DFT results

Bi1 O4 P1 S4 Ta2, 2D sheet by WC (remark: doubtful) -> ionization potential 6.29 eV
Co3 La3 Sb4 (I-43d) by DFT-PBE -> largest spin moment on one atom 1.030 μB
wurtzite AlN (P63mc), uniaxially strained by -4.5% along [11-20] by DFT-PBE -> lattice constant a 3.124 Å, lattice constant c 5.057 Å, density 3.284 g/cm³, mean distance to the nearest neighbour 1.878 Å, shortest distance from N to its first shell of neighbours 1.878 Å, longest distance from N to its first shell of neighbours 1.908 Å [experimental value: unstrained AlN (P63mc): density 3.2 g/cm³ (theoretical density); unstrained AlN (wurtzite, P63mc): a = 3.111, c = 4.978 Å (bulk macrocrystals)]
Cd1 Hg1 S4 Zn2 (P3m1), P3m1-ordered, unlike-pair fraction 10% by DFT-PBE (remark: doubtful: it includes the strain energy of another functional's geometry) -> energy relative to the P3m1 order with 20% unlike pairs -0.046 meV/atom
In2PSb (R3m) by DFT-PBEsol (remark: without LO-TO splitting) -> top optical phonon 293 cm⁻¹
cubic perovskite KNiF3, under biaxial strain of -0.75% in the (001) plane by DFT-r2SCAN (remark: not the ground state) -> largest spin moment on one atom 1.799 μB, energy relative to the unstrained cell 1.131 meV/atom, mean in-plane stress, positive in tension -1.447 GPa [experimental value: unstrained KNiF3 (perovskite, Pm-3m): ordered moment 2.2 μB (for Ni)]
InGaPSb (Pmm2) by PBE+D3(BJ) -> energy of formation -0.12 eV per atom
C2 Hf1 Ta1 (P2/m) by DFT-PBE -> mean distance from the Hf site to its 6 nearest neighbours 2.300 Å
Al1 B3 N3 P1 (Cm) by GFN1-xTB (tight binding) -> volume 11.5 Å³ per atom
N2 Ti1 Zr1 (P-6m2) by PW91 -> energy of formation -1.64 eV per atom
Al3Ge2 (P4/mbm) by DFT-r2SCAN -> energy of formation 0.27 eV per atom
Mg1 Ni2 P1 (Pnma), uniaxially strained by +1% along [001] by PET-MAD-S 1.6 (machine-learned potential) -> volume 12.6 Å³ per atom